First-principles data

Formula	Space group	System	Method	Remark	Result
indium gallium zinc oxide	R3m	Fe at the In position, ordered structure, charge state +2, 3 unpaired electrons, free-carrier scattering neglected, defect concentration 1 × 10²⁰ cm⁻³	PBEsol (partly with r²SCAN force constants) + T-matrix and Boltzmann transport	the same calculation in r2SCAN missed its lab check on dopants that give free carriers; the defect's scattering is probably a little low; leaves out scattering by the defect's spin or reorientation; the change in the bonds probably reaches beyond the atoms calculated; the real, disordered material conducts heat much less well	mode-averaged phonon-defect scattering rate at 0.5 THz with only the interatomic force constants (IFCs) perturbed 0.057 ns⁻¹
bixbyite indium oxide	Ia3̄	C interstitial, N_defect = 1e20 cm^-3, charge state +4, free-carrier scattering omitted	PBEsol (partly with r²SCAN force constants) + T-matrix and Boltzmann transport	the same calculation in r2SCAN missed its lab check on dopants that give free carriers; the defect's scattering is probably a little low	mode-averaged phonon-defect scattering rate at 0.5 THz with only the interatomic force constants (IFCs) perturbed 0.42 ns⁻¹; mode-averaged phonon-defect scattering rate at 1 THz with only the interatomic force constants (IFCs) perturbed 7.9 ns⁻¹; mode-averaged phonon-defect scattering rate at 1.5 THz with only the interatomic force constants (IFCs) perturbed 55 ns⁻¹; mode-averaged phonon-defect scattering rate at 2 THz with only the interatomic force constants (IFCs) perturbed 170 ns⁻¹; mode-averaged phonon-defect scattering rate at 3 THz with only the interatomic force constants (IFCs) perturbed 160 ns⁻¹; mode-averaged phonon-defect scattering rate at 4 THz with only the interatomic force constants (IFCs) perturbed 140 ns⁻¹